Simulation summary

gaseous SnH(OMe)3⁺, doublet, cation of: hydridotrimethoxotin; ωB97X-D3(BJ); lowest Hirshfeld spin population on one methoxo ligand 0.01; highest Hirshfeld spin population on one methoxo ligand 0.98
gaseous Zr(NHMe)(OMe)3⁻, doublet, anion of: trimethoxo(methylamido)zirconium; ωB97X-D3(BJ) (remark: the ion is at best metastable); lowest Hirshfeld spin population on one methoxo ligand 0.03; highest Hirshfeld spin population on one methoxo ligand 0.07
gaseous HfCl2(OMe)2⁺, doublet, cation of: dichlorodimethoxohafnium; ωB97X-D3(BJ); lowest Hirshfeld spin population on one methoxo ligand 0.03; highest Hirshfeld spin population on one methoxo ligand 0.95
gaseous VO(OMe)3⁻, doublet, anion of: trimethoxooxovanadium; ωB97X-D3(BJ); lowest Hirshfeld spin population on one methoxo ligand 0.01; highest Hirshfeld spin population on one methoxo ligand 0.04
gaseous AlH(OMe)2⁺, doublet, cation of: hydridodimethoxoaluminium; ωB97X-D3(BJ); lowest Hirshfeld spin population on one methoxo ligand 0.03; highest Hirshfeld spin population on one methoxo ligand 0.95
gaseous SiI(OMe)3⁻, doublet, anion of: iodotrimethoxysilane; ωB97X-D3(BJ) (remark: the ion is at best metastable); lowest Hirshfeld spin population on one methoxo ligand 0.04; highest Hirshfeld spin population on one methoxo ligand 0.09
gaseous Zr(NCO)(OMe)3⁺, doublet, cation of: (isocyanato)trimethoxozirconium; ωB97X-D3(BJ); lowest Hirshfeld spin population on one methoxo ligand 0.01; highest Hirshfeld spin population on one methoxo ligand 0.96